TM predicts that hafnium digermanide (Cmcm) has a near-Fermi-level density of states (DOS, window half-width ≈ 0.2 eV) of 0.300 states/eV per atom.
DFT (PBEsol) predicts that BaAuCdGe2 (I-4m2) has a near-Fermi-level density of states (DOS, window half-width ≈ 0.2 eV) of 0.277 states/eV per atom.
rMS-RPBEl gives La3Mg4Lu (P4/mmm) a near-Fermi-level density of states (DOS, window half-width ≈ 0.2 eV) of 0.956 states/eV per atom.
rVV10 predicts that LaCoGe (P4/nmm) has a near-Fermi-level density of states (DOS, window half-width ≈ 0.2 eV) of 0.643 states/eV per atom, a near-EF spin polarization of 17.87 %, a largest atomic spin magnetic moment of 0.558 Bohr magnetons, a MAE (positive for easy axis) of -0.034 meV/atom, a magnetocrystalline anisotropy energy per unit volume (positive values favor an easy axis) of -0.256 MJ/m³ and an orbital moment of the most magnetic element of 0.027 Bohr magnetons.
MS2 gives L12 PdCu3 (Pm-3m) a near-Fermi-level density of states (DOS, window half-width ≈ 0.2 eV) of 0.395 states/eV per atom and an average vF of 6.732 10⁵ m/s.
DFT (PBEsol) predicts that TiHfN2 (R-3m) has a near-Fermi-level density of states (DOS, window half-width ≈ 0.2 eV) of 0.388 states/eV per atom and an average vF of 6.655 10⁵ m/s.
rev-vdW-DF2 gives W2VS3Se3 (Cm) (+3% biaxial strain in the (100) plane) a near-Fermi-level density of states (DOS, window half-width ≈ 0.2 eV) of 0.410 states/eV per atom, a strain energy of 11.86 meV/atom and a ⟨σ∥⟩ (tension positive) of 3.210 GPa.
DFT (PBEsol) gives Zn4SnS5 (R-3m) a near-Fermi-level density of states (DOS, window half-width ≈ 0.2 eV) of 0.129 states/eV per atom.
DFT (r2SCAN) predicts that ZrCu3S4 (P-43m) (lattice parameters set to ZrAg3S4 values) has a near-Fermi-level density of states (DOS, window half-width ≈ 0.2 eV) of 1.085 states/eV per atom, a c11 of 36.16 GPa, a c12 of -4.16 GPa and a c44 of -3.13 GPa.
DFT (LDA) predicts that Sr4Zn (I4/mmm) (ε_biax = +2.4% in the (100) plane, all other strains zero) has a near-Fermi-level density of states (DOS, window half-width ≈ 0.2 eV) of 0.766 states/eV per atom, a strain energy of 8.370 meV/atom and a ⟨σ∥⟩ (tension positive) of 1.477 GPa.
DFT (r2SCAN) predicts that A15 Zr3Au (Pm-3n) ((110)-plane biaxial strain: -1%) has a near-Fermi-level density of states (DOS, window half-width ≈ 0.2 eV) of 0.964 states/eV per atom, a strain energy of 2.536 meV/atom and a ⟨σ∥⟩ (tension positive) of -2.017 GPa.
DFT (PBEsol) predicts that ScSiGe (Cmcm) (lattice parameters set to ScAlGe values) has a near-Fermi-level density of states (DOS, window half-width ≈ 0.2 eV) of 0.382 states/eV per atom.
LDA (VWN) predicts that Ta2V3W (R-3m) ((11-20)-plane biaxial strain: +2%) (remark: doubtful: the average over energy may be far from the value at the Fermi level itself, and can even change the other way) has a near-Fermi-level density of states (DOS, window half-width ≈ 0.2 eV) of 0.577 states/eV per atom.
DFT (r2SCAN) predicts that diniobium carbide (P-3m1) ((10-10)-plane biaxial strain: +1.5%) has a near-Fermi-level density of states (DOS, window half-width ≈ 0.2 eV) of 0.332 states/eV per atom, an average vF of 3.508 10⁵ m/s, a strain energy of 8.015 meV/atom and a ⟨σ∥⟩ (tension positive) of 5.888 GPa.
r2SCAN+rVV10 gives Cr6InSi (Pm-3) ((001)-plane biaxial strain: +2%) a near-Fermi-level density of states (DOS, window half-width ≈ 0.2 eV) of 0.671 states/eV per atom.
hybrid DFT (HSE06) predicts that NaCd4Bi3 (P4/mmm) has a near-Fermi-level density of states (DOS, window half-width ≈ 0.2 eV) of 0.123 states/eV per atom.
WC gives MgMn2C (R3m) a near-Fermi-level density of states (DOS, window half-width ≈ 0.2 eV) of 0.528 states/eV per atom, an average vF of 2.144 10⁵ m/s, a near-EF spin polarization of -14.39 % and a largest atomic spin magnetic moment of 2.186 Bohr magnetons.
hybrid DFT (HSE06) gives TaNbRh6 (P4/mmm) (-4.5% biaxial strain in the (001) plane, other dimensions held) a near-Fermi-level density of states (DOS, window half-width ≈ 0.2 eV) of 0.309 states/eV per atom.
hybrid DFT (HSE06) predicts that ZrTi5AlSb2 (Amm2) has a near-Fermi-level density of states (DOS, window half-width ≈ 0.2 eV) of 0.228 states/eV per atom.
HSE12 predicts that δ-Al3Ni2 (P-3m1) (+2.25% shear strain between [1-100] and [0001]) has a near-Fermi-level density of states (DOS, window half-width ≈ 0.2 eV) of 0.186 states/eV per atom.
vdW-DF2 predicts that Hf2VS2Se4 (Cm) ((001)-plane biaxial strain: +2%) (remark: doubtful: the result may owe much to the strain of another method's geometry) has a near-Fermi-level density of states (DOS, window half-width ≈ 0.2 eV) of 0.499 states/eV per atom.
r2SCAN+D3(BJ) gives face-centered cubic gold (+1.2% [110] uniaxial strain) a near-Fermi-level density of states (DOS, window half-width ≈ 0.2 eV) of 0.268 states/eV per atom and an average vF of 14.32 10⁵ m/s.
DFT (PBEsol) gives Ce2FeGe4 (Amm2) (+2% axial strain along [100] at fixed cross-section) a near-Fermi-level density of states (DOS, window half-width ≈ 0.2 eV) of 1.579 states/eV per atom, a near-EF spin polarization of -24.88 %, a largest atomic spin magnetic moment of 0.986 Bohr magnetons, a strain energy of 4.576 meV/atom and an axial stress under uniaxial loading (tensile positive) of 3.619 GPa.
DFT (PBEsol) predicts that Sn4GeSiC2 (Pm) (at p = 8 GPa) has a near-Fermi-level density of states (DOS, window half-width ≈ 0.2 eV) of 0.270 states/eV per atom.
r2SCAN+rVV10 gives tantalum disulfide (Fmm2) a near-Fermi-level density of states (DOS, window half-width ≈ 0.2 eV) of 0.743 states/eV per atom and an average vF of 2.717 10⁵ m/s.
DFT (PBEsol) gives ZrCrIr6 (P4/mmm) (on the lattice of VCrIr6) a near-Fermi-level density of states (DOS, window half-width ≈ 0.2 eV) of 0.615 states/eV per atom, a near-EF spin polarization of 22.27 %, a largest atomic spin magnetic moment of 0.720 Bohr magnetons, a MAE (positive for easy axis) of -0.108 meV/atom, a magnetocrystalline anisotropy energy per unit volume (positive values favor an easy axis) of -1.276 MJ/m³ and an orbital moment of the most magnetic element of 0.008 Bohr magnetons.
DFT (PBEsol) gives Ca2Au2GaSn3 (Cm) (at p = 0.5 GPa) a near-Fermi-level density of states (DOS, window half-width ≈ 0.2 eV) of 0.339 states/eV per atom.
r2SCAN+D3(BJ) gives zirconium triselenide (Cmcm) (ε_biax = -3% in the (010) plane, all other strains zero) a near-Fermi-level density of states (DOS, window half-width ≈ 0.2 eV) of 0.068 states/eV per atom, a strain energy of 20.34 meV/atom and a ⟨σ∥⟩ (tension positive) of -4.443 GPa.
optB86b-vdW gives Zr4MnCu (P4/mmm) a near-Fermi-level density of states (DOS, window half-width ≈ 0.2 eV) of 1.082 states/eV per atom.
WC predicts that LaSn (Pm-3m) has a near-Fermi-level density of states (DOS, window half-width ≈ 0.2 eV) of 1.462 states/eV per atom and an average vF of 3.778 10⁵ m/s.
DFT (r2SCAN) gives Nb4Pd3 (P6/mmm) a near-Fermi-level density of states (DOS, window half-width ≈ 0.2 eV) of 0.803 states/eV per atom, a G_Hill of 104.0 GPa, a modulus of elasticity (Hill average) of 267.0 GPa, a c11 of 376.9 GPa, a c12 of 128.8 GPa and a c13 of 114.8 GPa.
r2SCAN+D3(BJ) predicts that Ti2VS3Se3 (Cm) has a near-Fermi-level density of states (DOS, window half-width ≈ 0.2 eV) of 0.296 states/eV per atom, a near-EF spin polarization of 62.09 % and a largest atomic spin magnetic moment of 1.116 Bohr magnetons.